First-principles data

We ran r²SCAN ΔSCF on r²SCAN+rVV10 geometries on a surface Si atom (bonded to H and 3 N; 0.2 Å below the adsorbate-free surface's top heavy atom; one of 2 alike) beside reacted SiH4 (split into SiH3 (on N and Si) and H (on Si)) on adsorbate-free β-Si$_3$N$_4$(0001) (coverage 0.67 per nm²) (remark: its lab check passed, but had no case like this; the surface is metastable, as it has a lower form; other products may be lower) and found that its Si 2p3/2 BE (vs. E$_{vac}$ of the adsorbate-free surface, one-point calibration to experiment) is 107.23 eV, its Si 2p3/2 binding energy shift relative to the substrate peak is 0.42 eV, its initial-state term of ΔE$_B$(Si 2p3/2) relative to the substrate line is 0.28 eV and its final-state component of the Si 2p3/2 CLS (referenced to the substrate line) is 0.14 eV. When a surface Si atom (bonded to 3 Si, and to Si of the adsorbate; 0.3 Å below the adsorbate-free surface's top heavy atom) beside reacted SiHCl3 (split into Cl2HSi (on Si) and Cl (on Si)) on unpassivated silicon (100) in the p(2×2) tilted-dimer structure (coverage 0.85 per nm²) is calculated with PBEsol ΔSCF on r²SCAN+rVV10 geometries (remark: its lab check passed, but had no case like this; other products may be lower), the Si 2p3/2 BE (vs. E$_{vac}$ of the adsorbate-free surface, one-point calibration to experiment) is 104.53 eV and the Si 2p3/2 binding energy shift relative to the substrate peak is 0.19 eV. We ran r²SCAN ΔSCF on r²SCAN+rVV10 geometries on a Si atom (in C2H7O2Si; bonded to O and 2 C, and to O of the surface) of the adsorbed product of the step O-SiMe2(NMe2)* + H2O2 → O-SiMe2(OOH)* + HNMe2 (earlier: SiMe2(NMe2)2 binds at O-H and loses NMe2 as HNMe2) on SiO$_2$(101) (α-cristobalite, single SiOH: 4.9 nm⁻²) (coverage 0.61 per nm²) (remark: its lab check passed, but had no case like this; the product may have lower forms) and found that its Si 2p3/2 BE (vs. E$_{vac}$ of the adsorbate-free surface, one-point calibration to experiment) is 107.26 eV, its Si 2p3/2 binding energy shift relative to the substrate peak is -1.39 eV, its initial-state term of ΔE$_B$(Si 2p3/2) relative to the substrate line is -1.27 eV and its final-state component of the Si 2p3/2 CLS (referenced to the substrate line) is -0.12 eV. When a surface Si atom (bonded to 4 Ni and Si, and to Ge of the adsorbate; 0.1 Å above the adsorbate-free surface's top heavy atom) beside reacted GeH4 (split into GeH3 (on Ni and Si) and H (on Si)) on clean (010) face of orthorhombic NiSi (Pnma, shortest axis b) (coverage 0.89 per nm²) is calculated with PBEsol ΔSCF on r²SCAN+rVV10 geometries (remark: its lab check passed, but had no case like this; the thin slab distorts; the surface is metastable, as it has a lower form; other products may be lower), the Si 2p3/2 core-electron binding energy (CEBE) from E$_F$ on a scale anchored to one measured line is 99.59 eV and the Si 2p3/2 binding energy shift relative to the substrate peak is -0.18 eV. We ran PBEsol ΔSCF on r²SCAN+rVV10 geometries on a surface Si atom (bonded to 4 Co and 2 Si, and to C of the adsorbate; 1.4 Å below the adsorbate-free surface's top heavy atom) beside reacted CF2 (split into CF (on Co and Si) and F (on Si)) on bare CoSi2(111), ending in a Si-Co-Si trilayer (coverage 0.91 per nm²) (remark: its lab check passed, but had no case like this; other products may be lower) and found that its Si 2p3/2 core-electron binding energy (CEBE) from E$_F$ on a scale anchored to one measured line is 99.69 eV and its Si 2p3/2 binding energy shift relative to the substrate peak is 0.12 eV. We ran r²SCAN ΔSCF on r²SCAN+rVV10 geometries on a surface Si atom (bonded to H, 2 Si and 4 Ti; 0.1 Å above the adsorbate-free surface's top heavy atom) beside reacted SiH2(NHtBu)2 (split into C8H21N2Si (on Si and Ti) and H (on Si)) on bare (001) surface of C54-TiSi$_2$ (coverage 0.64 per nm²) (remark: its lab check passed, but had no case like this; the thin slab distorts; the surface is metastable, as it has a lower form; other products may be lower) and found that its Si 2p3/2 core-electron binding energy (CEBE) from E$_F$ on a scale anchored to one measured line is 99.28 eV, its Si 2p3/2 binding energy shift relative to the substrate peak is 0.31 eV, its initial-state term of ΔE$_B$(Si 2p3/2) relative to the substrate line is 0.26 eV and its final-state component of the Si 2p3/2 CLS (referenced to the substrate line) is 0.05 eV.